- chalcopyrite CuAlSe$_{2}$ (I$\bar{4}$2d, no. 122), Se vacancy (V$_\text{Se}$): DFT-HSE06 charge-state transition level (0/2+) referenced to the VBM 0.52 eV, charge-state transition level (0/2+) under the CBM 1.76 eV, charge-state transition level (-/0) referenced to the VBM 1.55 eV, charge-state transition level (-/0) under the CBM 0.73 eV, charge-state transition level (2-/-) referenced to the VBM 2.13 eV, charge-state transition level (2-/-) under the CBM 0.15 eV
- ordered Mg$_{0.5}$Cd$_{0.5}$Te (P$\bar{4}$m2, no. 115), Te vacancy (V$_\text{Te}$): DFT-HSE06 (remark: further charges may be stable) charge-state transition level (0/2+) referenced to the VBM 1.25 eV, charge-state transition level (0/2+) under the CBM 1.12 eV, charge-state transition level (2-/0) referenced to the VBM 2.26 eV, charge-state transition level (2-/0) under the CBM 0.11 eV